DFT results

Task: estimate the DFT-r2SCAN result for a Zn atom (bonded to 5 O; 3.54 Å from the defect) at interstitial H (charge +1; as a hydroxyl; nearest metals Ga at 2.3 Å, Zn at 2.3 Å, Ga at 2.4 Å, Ga at 2.5 Å and In at 2.8 Å) in a-InGaZnO (In:Ga:Zn = 1:4:1) (remark: such values missed their lab check; a learned potential made the glass).
Answer: ⁶⁷Zn quadrupolar coupling constant C_Q -22.9 MHz and EFG asymmetry parameter η 0.34

Q: What does HSE06 on r²SCAN geometries give for a Zn atom (bonded to 5 O; 3.00 Å from the defect) at interstitial H (charge -1; as H on metal; nearest metals Ga at 1.6 Å, Zn at 2.2 Å, Ga at 2.5 Å, Zn at 2.9 Å and Zn at 3.0 Å) in a-GaZnO (Ga:Zn = 1:1) (remark: such values missed their lab check; a learned potential made the glass; usually not the lowest form at this charge)?
A: The ⁶⁷Zn quadrupolar coupling constant C_Q is -17.3 MHz.